Heusler Pd2MnGe (Fm-3m), (331) surface; r2SCAN; γ_surf: 1.19 J m-2
rhombohedral In3Se2 (R-3m, rhombohedral), (10-17) face; r²SCAN+rVV10; γ_surf: 0.39 J m-2
MnSbSe2Cl (C2/m), (20-3) surface; r2SCAN; γ_surf: 0.19 J m-2
orthorhombic MgSiN2 (Pna21), (110) surface; r²SCAN+rVV10; γ_surf: 2.34 J m-2
LiSn2Te3 (Immm), (010) surface; r²SCAN+rVV10; γ_surf: 0.37 J m-2
triclinic SrCaPrSbO6 (P-1, triclinic), (100) face; r2SCAN; γ_surf: 1.19 J m-2
orthorhombic HoAlGe (Cmcm, orthorhombic), (110) face; r²SCAN+rVV10; γ_surf: 1.44 J m-2
Cu2ZnSnTe3Se (Cm), (100) surface; r²SCAN+rVV10; γ_surf: 0.50 J m-2
monoclinic Rb2TeSe4 (C2/m, monoclinic), (100) face; r²SCAN+rVV10; γ_surf: 0.31 J m-2
tetragonal Mn2CoB2 (P4/mbm, tetragonal), (211) face; r2SCAN; γ_surf: 2.75 J m-2
tetragonal DyIr2Si2 (P4/nmm, tetragonal), (100) face; r2SCAN; γ_surf: 1.88 J m-2
MnFe5Al6 (Cmmm), (100) surface; r2SCAN; γ_surf: 1.91 J m-2
hexagonal Co6Si2B (P-62m, hexagonal), (10-10) face; r2SCAN; γ_surf: 2.16 J m-2
orthorhombic MgZr8 (Cmcm, orthorhombic), (331) face; r2SCAN; γ_surf: 1.66 J m-2
orthorhombic CuAlTeS (I212121, orthorhombic), (110) face; r2SCAN; γ_surf: 0.40 J m-2
tetragonal Mn2Ga3 (P4/m, tetragonal), (210) face; r2SCAN; γ_surf: 1.13 J m-2